{"compound": "protonolysis reaction VOCl3(g) + HI(g) → VOCl2I(g) + HCl(g)", "method": "ωB97X-D3(BJ)", "V–I internuclear separation for the new bond in the first-listed product [angstrom]": 2.47, "BO_Mayer(V–I) of the new bond in product 1": 1.25, "Hirshfeld charge q(V) in the first product [e]": 0.39, "H-Cl distance (new bond, second product) [angstrom]": 1.28, "Mayer bond order (MBO) of the newly formed H–Cl bond in the second product": 0.99}